DFT results

crystal; space group; system; functional; remark; result
the reaction Al(CH3)3Cl* → Al(CH3)3* + Cl* on Rh(211); -; -; optB88-vdW//rev-vdW-DF2; "the same calculation in rev-vdW-DF2 missed its lab check; a pose with a barely broken bond is lower; the saddle is mainly another motion than the bond's breaking; further bonds break past the saddle"; activation barrier relative to the adsorbed reactant 0.18 eV
hydroxylated monoclinic HfO2(-111), with 2.3 terminal OH and 2.3 bridging OH per nm²; -; C atom (bonded to 3 H and S) of intact adsorbed MeSO3H, coverage 0.76 per nm²; r²SCAN ΔSCF on r²SCAN+rVV10 geometries; "its lab check passed, but had no case like this; at best metastable, as a reacted form is lower"; binding energy E_b of the carbon 1s level with respect to the vacuum level of the surface without adsorbates (calibrated to one measured line) 292.23 eV
reaction CCHOH* + O* → CCHO* + OH* on the Ru(0001) surface; -; -; harmonic transition-state theory on rev-vdW-DF2; this method missed its lab check on barriers; "log10 of the forward rate constant in s⁻¹ at 200 °C, per site at unit coverages 7.6; log10 of the forward rate constant in s⁻¹ at 300 °C, per site at unit coverages 8.6; log10 of the forward rate constant in s⁻¹ at 400 °C, per site at unit coverages 9.4"
3R-MoS2; R3m; P on S's site, on the 3a site with 3 Mo neighbours at a mean 2.40 Å; r²SCAN+rVV10 with HSE06 band edges; this method missed its lab check; "maximum stable charge state 0.00 e; minimum stable charge q_min -1 e"